Calculated properties

| Compound | Symmetry | Theory | Fermi-level density of states g(E_F) in the presence of SOC [per eV per atom] |
|---|---|---|---|
| Ca8Pd3Au2 | Cmmm | r2SCAN meta-GGA | 0.40 |